At the WC level, Zn3Cd3Se5Te in P3m1, #156 ((0001) biaxial strain, ε = +0.8%) shows a calculated band gap of 0.48 eV.